First-principles data

According to r2SCAN on HSE06 geometries, Zn on Si's site in diamond cubic Si (Fd-3m) (charge 0, spin 1, about C3v symmetry, nucleus: Zn with 4 Si at 2.34 to 2.45 Å, part of the defect and with the most spin) (remark: the ground state is unsure; sensitive to the k-mesh; the isotropic part lacks core polarization) has an isotropic ⁶⁷Zn hyperfine coupling a of -13.1 MHz and an axial ⁶⁷Zn hyperfine coupling b (A∥ = a + 2b) of -4.41 MHz.